{"compound": "AgSrTe3V (100) surface", "space_group": "P2_1/m, No. 11", "system": "7.6 Å thick layer", "method": "PBEsol+DMFT", "largest paramagnetic-state d-shell local moment at long times [μ_B]": 2.445, "largest instantaneous d-electron local moment [μ_B]": 2.775}
{"compound": "ordered Al0.25Ga0.75SF", "space_group": "P3m1, No. 156", "method": "SCAN", "remark": "doubtful: it includes the strain energy of another functional's geometry", "mixing energy relative to GaSF and AlSF in the P3m1 structure [meV/atom]": 0.508}
{"compound": "CdNa2Se4Si (100) surface", "space_group": "I-42m, No. 121", "system": "11.2 Å thick layer", "method": "HISS", "VBM depth below vacuum [eV]": 6.81}
{"compound": "PtRh4Ti5", "space_group": "P4/mmm, No. 123", "method": "DFT-PBEsol", "E_form [eV per atom]": -0.77}
{"compound": "Ti3Fe8Pt", "space_group": "P3m1", "system": "neutral Ti vacancy (next to 12 Fe, 1 Pt and 3 Ti), 36-atom cell", "method": "DFT (r2SCAN)", "remark": "doubtful", "mean outward NN displacement Δr around the defect [Å]": -0.023, "maximum host-atom displacement [Å]": 0.107}
{"compound": "TiSn3SSe7", "space_group": "Pm", "system": "As substituting for Se (site 3 of 7), 1 in 14", "method": "PET-OMat-S+D3(BJ) (machine-learned potential)", "remark": "doubtful: it relaxed to a cell whose proportions differ from the given one's by over 8%", "substitutional energy [eV]": 1.23}
{"compound": "Al4Pd5Ta (101) surface", "space_group": "P4/mmm, No. 123", "system": "5.8 Å thick layer", "method": "hybrid DFT (HSE06)", "calculated energy gap [eV]": 0.00}
{"compound": "ORuZr3", "space_group": "Cmcm, No. 63", "method": "vdW-DF", "calculated energy gap [eV]": 0.00}
{"compound": "NbRhAl2", "space_group": "Cmmm", "method": "DFT (r2SCAN)", "unit-cell edge length a [Å]": 4.157, "length of lattice vector b [Å]": 4.158, "lattice constant c [Å]": 6.901, "crystal density [g/cc]": 6.955, "mean distance to the closest neighbouring atom [Å]": 2.632, "average distance between Nb and its 12 nearest neighbours [Å]": 2.885}
{"compound": "TiGeO4", "space_group": "C2/m", "system": "(100) surface, 4.7 Å film", "method": "rigid-ion Morse (force field)", "remark": "doubtful", "surface formation energy [J m⁻²]": 1.40}
{"compound": "Co3Cr2Ni3", "space_group": "Pmmm, No. 47", "system": "Mn_{Ni} (next to 6 Co, 4 Cr and 2 Ni), 1 of 12 replaced", "method": "DFT (r2SCAN)", "remark": "doubtful: the cells may be in different spin or electronic states, so their differences needn't come from the stated change", "substitutional energy [eV]": 0.66}
{"compound": "IrRh3", "space_group": "Pm-3m, No. 221", "method": "DFT (r2SCAN)", "E_form [eV per atom]": -0.01}